First-principles data

- Cl2HgLi2O (space group Cmc2_1): r²SCAN+rVV10 ΔHf -1.58 eV atom⁻¹